Calculated properties

* zinc-blende ZnSe (F-43m), Al on Zn's site next to Cl on Se's site: r2SCAN meta-GGA metastable double donor level (2+/+) above Ev 1.98 eV
* breyite (calcium metasilicate), Si-site vacancy, on the 2i (0.27, 0.77, 0.98) site: HSE06 hybrid DFT (remark: further charges may be stable) zero-phonon line for hole capture in charge state -2 3.74 eV, reorganization energy for hole capture by the q = -2 defect 1.92 eV, average phonon energy ⟨ħω⟩ for hole trapping at a defect of charge -2 80 meV, lower bound on the HR factor for hole capture at charge -2 24.0, classical NMP hole-capture barrier (initial charge state -2) 0.43 eV, emission maximum assuming radiative hole capture by a center of charge -2 1.82 eV
* CuInSiS4 (I-4), P replacing Si: r2SCAN with HSE06 band edges (remark: further charges may be stable) luminescence band width at 300 K for capture of a hole by the defect with charge -1 0.43 eV
* rock-salt magnesium oxide, diffusion of the Li_Mg-V_Mg complex, -3 charge state: r2SCAN meta-GGA (remark: The guest and the vacancy have formal charges of one sign, so they may repel, and be kept together only by the definition; this method missed its lab check) energy barrier for migration in three dimensions 1.45 eV
* CdSb2 (Pna21), (010) surface, Sb termination above Cd: r2SCAN+rVV10 theoretical Eg,surf 0.75 eV
* Ba2Ag2CoO2Se2 (I4/mmm), (001) surface, a half layer of Ag termination above Se, from the bulk band edges: r2SCAN meta-GGA E_vac − E_VBM 5.23 eV
* Sr2MgUO6 (P21/c), Mg on the U site: HSE06 hybrid DFT transition level (-/3-) above Ev 1.94 eV, transition level (-/3-) below Ec 2.10 eV, transition level (3-/4-) above Ev 2.05 eV, transition level (3-/4-) below Ec 1.99 eV
* cubic indium phosphide (F-43m), O replacing P adjacent to O replacing P: HSE06 hybrid DFT total magnetic moment in charge state +2 0 μ_B, total magnetic moment in charge state 0 0 μ_B